{"compound": "NiAu2Ag", "space_group": "Cm", "method": "DFT-r2SCAN", "density of states within about 0.4 eV of the Fermi level [states/eV per atom]": 0.796, "shear modulus (Hill average) [GPa]": 28.88, "Young's modulus (Hill average) [GPa]": 81.34, "highest zone-centre vibration of the computed cell [cm⁻¹]": 197.7, "Poisson's ratio (Hill average)": 0.408, "longitudinal speed of sound in a polycrystal [km/s]": 3.551}
{"compound": "W2TiMoTe8", "space_group": "Pmm2", "method": "DFT-HSE06", "density of states within about 0.4 eV of the Fermi level [states/eV per atom]": 0.301}
{"compound": "Sn3CoRe2", "space_group": "Cmmm, #65", "method": "DFT-r2SCAN", "density of states within about 0.4 eV of the Fermi level [states/eV per atom]": 0.848}
{"compound": "TiZrTe4", "space_group": "P2/m, #10", "method": "DFT (LDA)", "density of states within about 0.4 eV of the Fermi level [states/eV per atom]": 0.494}
{"compound": "Al3Zr3Si2C4", "space_group": "P-3m1, #164", "method": "DFT (LDA)", "density of states within about 0.4 eV of the Fermi level [states/eV per atom]": 0.296}
{"compound": "PbGe5", "space_group": "P63mc, #186", "method": "DFT-r2SCAN", "density of states within about 0.4 eV of the Fermi level [states/eV per atom]": 0.155}
{"compound": "Ni4MoReTi6", "space_group": "I4/mmm, #139", "method": "SOGGA", "density of states within about 0.4 eV of the Fermi level [states/eV per atom]": 1.032}
{"compound": "Nb2Se3Te", "space_group": "P-6m2, #187", "method": "DFT (LDA)", "density of states within about 0.4 eV of the Fermi level [states/eV per atom]": 0.808}